## Sc2VAl3 in R-3m
r2SCAN results
NN V–Al separation: 2.67 angstrom
NN Sc–Al separation: 3.10 angstrom

## TiCu2Zn2 in Immm
r2SCAN results
NN Cu–Zn separation: 2.45 angstrom
smallest titanium–titanium separation d_min: 2.74 angstrom

## LuNiGa in Pnma
r2SCAN results
NN Ni–Ga separation: 2.45 angstrom
NN Lu–Ni separation: 2.78 angstrom

## C15H11AsOS2 in Cc
r2SCAN+rVV10 results
NN C–H separation: 1.08 angstrom
NN C–O separation: 1.36 angstrom
smallest carbon–carbon separation d_min: 1.37 angstrom
NN C–S separation: 1.71 angstrom
NN C–As separation: 1.95 angstrom

## BaCu2In3 in P6/mmm
r2SCAN results
NN Cu–In separation: 2.78 angstrom
NN Ba–Cu separation: 3.52 angstrom

## Ba2Sr6Cu3Co5O24 in P2
r2SCAN+U results
NN Co–O separation: 1.79 angstrom
NN Cu–O separation: 1.93 angstrom
NN Sr–O separation: 2.64 angstrom
NN Ba–O separation: 2.71 angstrom

## Rb3USe4 in P2/c
r2SCAN+rVV10 results
NN U–Se separation: 2.69 angstrom
NN Rb–Se separation: 3.28 angstrom

## C12H8ClFN4O7 in P-1
r2SCAN+rVV10 results
NN H–N separation: 1.02 angstrom
NN C–H separation: 1.08 angstrom
NN O–N separation: 1.23 angstrom
NN C–O separation: 1.26 angstrom
NN C–F separation: 1.34 angstrom
smallest carbon–carbon separation d_min: 1.38 angstrom

## Ca5Sn2Bi2 in Cmce
r2SCAN+rVV10 results
smallest tin–tin separation d_min: 2.83 angstrom
NN Ca–Bi separation: 3.23 angstrom

## LaFe2Al10 in Cmcm
r2SCAN results
NN Fe–Al separation: 2.53 angstrom
smallest aluminum–aluminum separation d_min: 2.57 angstrom
NN La–Al separation: 3.16 angstrom

## Sr4GeP4 in P-43n
r2SCAN+rVV10 results
NN Ge–P separation: 2.35 angstrom
NN Sr–P separation: 3.08 angstrom

## Ag6RhCl12 in R-3
r2SCAN+rVV10 results
NN Rh–Cl separation: 2.33 angstrom
NN Ag–Cl separation: 2.47 angstrom